Simulation summary

When the reaction O-Co(MeCp)* + H2O → O-Co(OH)* + MeCpH (co-reactant's ligand exchange; following O-H* + Co(MeCp)2 → O-Co(MeCp)* + MeCpH; the grafted Co is bonded to one O and one OH of the surface) on hydroxylated α-cristobalite SiO$_2$(101) with 4.9 single silanols per nm² (1.63 nm² supercell) is calculated with transition-state theory on r²SCAN+rVV10 (remark: this method missed its lab check on barriers; a higher saddle may lie on the way; a spin crossing wasn't calculated; the products lie above the transition state; the reference surface relaxed to a lower form), the log rate (base 10, s⁻¹ per free site) with the gas at 1 Torr as the initial state, at 100 °C is -2.1, the log rate (base 10, s⁻¹ per free site) with the gas at 1 Torr as the initial state, at 200 °C is -1.4, the log rate (base 10, s⁻¹ per free site) with the gas at 1 Torr as the initial state, at 300 °C is -0.9, the log rate (base 10, s⁻¹ per free site) with the gas at 1 Torr as the initial state, at 400 °C is -0.5, the log10 of the rate constant in s⁻¹ from the adsorbed state at 100 °C is -0.9 and the log10 of the rate constant in s⁻¹ from the adsorbed state at 200 °C is 2.0.